In experiments on undoped PbSe (halite, Fm-3m), the band gap is 0.26 eV (298 K). Within HSE06 hybrid DFT, Na on the Pb site in rock-salt PbSe (12.5% Na substitution) is found to have a calculated largest eigenvalue gap in the neighborhood of the Fermi level of 0.511 eV and a calculated E_LUMO − E_HOMO of 0.000 eV.
Within r2SCAN+rVV10, the TiIrCoGe(100) surface (space group I-4m2) (7.7 Å slab) is found to have a WF of 4.46 eV.
Within r2SCAN+SOC, YZr4Ru5 (space group P4/mmm) is found to have an electronic DOS in a window of about ±0.2 eV centered on the Fermi energy of 0.263 states/eV per atom.
Within HISS, a neutral O vacancy (next to 2 Ti) in Sr4TaTi3O12 (space group Im-3m) (40-atom cell) is found to have an electronic DOS in a window of about ±0.4 eV centered on the Fermi energy of 0.177 states/eV per atom.
Fe2Co19Pd9 (space group P31m) (close pair) was studied in EAM (force field), where its E_int of the pair (< 0 for attraction) equals 0.021 eV.
AcSbOSe2 (space group P4/nmm) was studied in DFT-LDA, where its minimum optical phonon frequency ω_min at the Γ point (imaginary modes negative) equals -87.53 cm⁻¹.
La on the Ba site (next to 5 Ba and 4 Ga) in Ba4AuGa (space group P4/mmm) (1 out of 16) was studied in DFT (PBEsol), where its substitutional energy equals 0.07 eV.
Within r2SCAN meta-GGA, a neutral Cu vacancy defect in Au2CuSn3 (space group P312) (36-atom supercell) is found to have a mean outward relaxation of the nearest neighbours around the defect of -0.002 Å and a largest host-atom relaxation distance of 0.064 Å.
Within r2SCAN meta-GGA, TaW4Mo (space group P-3m1) is found to have a length of lattice vector a of 4.508 Å, a lattice constant c of 5.494 Å, a density of 17.38 g/cm^3, a mean nearest-neighbor separation of 2.741 Å and a separation of the closest pair of atoms of 2.738 Å.
Within r2SCAN meta-GGA, Ni substituting for Ag in AgCuCdGeSe4 (space group I-4) (1 in 4) is found to have a length of lattice vector a of 5.881 Å, a lattice constant c of 11.21 Å, a ⟨d⟩ from the doped site to its 4 NNs of 2.410 Å and a relative change in volume per atom of -1.789 %.
A neutral Ga vacancy (site 1 of 4) in InGa2P3 (space group P3m1) (36-atom cell) was studied in HSE06 hybrid DFT (remark: doubtful: a hybrid seldom loses a moment, so this one has probably kept a false state from its start), where its calculated largest eigenvalue gap in the neighborhood of the Fermi level equals 1.177 eV, its calculated E_LUMO − E_HOMO equals 0.000 eV, its total spin magnetic moment of the cell equals 0.000 μB and its largest on-site spin moment equals 0.005 μB.
Br on the F site (site 2 of 3) in CaCrF5 (space group C2/c) (1 out of 20) was studied in r2SCAN meta-GGA, where its length of lattice vector a equals 8.893 Å, its lattice constant b equals 6.590 Å, its lattice constant c equals 7.570 Å, its average nearest-neighbor distance at the doped site equals 2.417 Å and its relative change in volume per atom equals 1.296 %.
Within r2SCAN meta-GGA, the Cr3B2(101) surface (space group P4/mbm) (7.6 Å slab) (remark: doubtful: the cells may be in different spin or electronic states, so their differences needn't come from the stated change) is found to have an electronic DOS in a window of about ±0.2 eV centered on the Fermi energy of 0.774 states/eV per atom.
Within HSE06 hybrid DFT, the MgY2F8(010) surface (space group C2/m) (10.5 Å slab) is found to have an EA of 1.63 eV.
A free-standing 2D crystal of ordered HfS1.5Te0.5 was studied in r2SCAN meta-GGA, where its length of lattice vector a equals 3.734 Å, its lattice constant b equals 6.449 Å and its distance between the outermost atomic planes equals 3.281 Å.
Within r2SCAN meta-GGA, Ga on the Si site in ZrCoSi (space group Pnma) (1 out of 8) is found to have a length of lattice vector a of 6.467 Å, a lattice constant b of 3.871 Å, a lattice constant c of 7.068 Å, a ⟨d⟩ from the doped site to its 9 NNs of 2.634 Å and a relative change in volume per atom of 0.774 %.